Computed values

lithium bismuthate (112̄0) [R3̄c, rhombohedral] (10.8 Å thick film) was studied in GGA-PBE (remark: doubtful: it includes the strain energy of another functional's geometry), where its surface energy equals 1.10 J/m². hexagonal zinc sulfide (101̄0) (6.5 Å thick film) was studied in GGA-PBE (remark: doubtful: it includes the strain energy of another functional's geometry), where its surface energy equals 0.35 J/m².